Simulation summary

r²SCAN gives Sr2Pd5Ag12 (R-3m) a reflectance (450 nm) of 47 %, a reflectance (550 nm) of 55 %, a reflectance (633 nm) of 61 % and a reflectance (650 nm) of 63 %.
r²SCAN predicts that orthorhombic AgPdTe₂ (Pmma) has a reflectance (450 nm) of 49 %, a reflectance (550 nm) of 65 %, a reflectance (633 nm) of 67 % and a reflectance (650 nm) of 68 %.
r²SCAN predicts that La2YSn7 (Cmmm) has a reflectance (450 nm) of 60 %, a reflectance (550 nm) of 58 %, a reflectance (633 nm) of 60 % and a reflectance (650 nm) of 61 %.
r2SCAN+rVV10 gives monoclinic Sr₂Au₂Bi₃ (C2/m) a reflectance (450 nm) of 52 %, a reflectance (550 nm) of 55 %, a reflectance (633 nm) of 58 % and a reflectance (650 nm) of 58 %.